Calculated properties

Crystal	Case	Method	Remark	Electronic energy of the sextet relative to the quartet [eV]
gaseous Cr(CO)2⁻	quartet, anion of: dicarbonylchromium	B2GP-PLYP-D3(BJ)//ωB97X-D3(BJ)	the sextet is spin-contaminated, so the true gap may differ much; a ground state's spin is unsure	0.00